At the DFT (r2SCAN) level, Al3CuSc2 (#8) shows an electron-phonon resistivity at 300 K of 34.6 μΩ-cm.
At the DFT (PBEsol) level, Mo3Si2V3 (#155) shows a N(E) within ~0.2 eV of EF of 0.411 states/eV per atom.
At the hybrid DFT (HSE06) level, anatase O2Ti (#141) shows a theoretical Eg (direct) of 3.989 eV. As measured, it has a smallest direct gap of 3.5 eV (anatase).
According to DFT (r2SCAN), Cu2Al2SeS3 (C2) (+1% uniaxial strain along [010]) (remark: without LO-TO splitting) has a highest phonon wavenumber at q = 0 (without LO–TO splitting) of 435 cm⁻¹.
According to DFT (PBEsol), Ge4PbSn (#44) (shear strain of +2.25% between the [010] and [100] directions) (remark: without LO-TO splitting) has a highest phonon wavenumber at q = 0 (without LO–TO splitting) of 268 cm⁻¹.
According to DFT (PBEsol), RbKAgSb (Ama2) has an orientationally averaged effective hole mass (harmonic average) of 1.644 m0, a GH of 8.52 GPa, a VRH Young's modulus of 22.12 GPa, a highest zone-center phonon frequency of the computed cell of 194.9 cm⁻¹, a mixing energy relative to Rb2AgSb and K2AgSb in the Cmcm structure of 4.381 meV per atom and a Poisson's ratio (Voigt–Reuss–Hill average) of 0.298.
At the HSE06+D3 level, BiCO3 (#166) shows a theoretical energy gap of 2.60 eV.
According to DFT (r2SCAN), AlB5N6 (P3m1) (at 10 GPa) has a minimum optical phonon frequency ω_min at the Γ point (imaginary modes negative) of 161.2 cm⁻¹, an isotropic average of the lattice thermal conductivity tensor at room temperature of 259.4 W m⁻¹ K⁻¹, a κL (⊥ c, 300 K) of 335.8 W m⁻¹ K⁻¹ and a κl,avg (300 K, no isotope scattering) of 330.9 W m⁻¹ K⁻¹.